When Mn2GaGe in P4/mmm, tetragonal is calculated with r²SCAN, the net magnetic moment μ is 0.00 Bohr magnetons per atom. We ran optB86b-vdW on MgHf in P4/nmm and found that its net magnetic moment μ is 0.00 Bohr magnetons per atom. We ran r²SCAN on MnFe2Co3 in P4/mmm, tetragonal and found that its net magnetic moment μ is 2.33 Bohr magnetons per atom. We ran r²SCAN+rVV10 on Ca6ZrO8 in Fm-3m, cubic and found that its net magnetic moment μ is 0.00 Bohr magnetons per atom. When Ti4BN2 in Cmcm, orthorhombic is calculated with r²SCAN, the net magnetic moment μ is 0.00 Bohr magnetons per atom. When ThCN in C2/m is calculated with r²SCAN, the net magnetic moment μ is 0.00 Bohr magnetons per atom. When AlGeSe in R-3m is calculated with rev-vdW-DF2, the net magnetic moment μ is 0.00 Bohr magnetons per atom. We ran r²SCAN on TlBa2CuHgO5 in I4mm and found that its net magnetic moment μ is 0.00 Bohr magnetons per atom.